DFT results

formula	space group	case	method	mean Ta–neighbor distance (8 nearest neighbors) [Å]
orthorhombic TaV	Cmmm, No. 65	1 + 1 superlattice	DFT (PBE)	2.755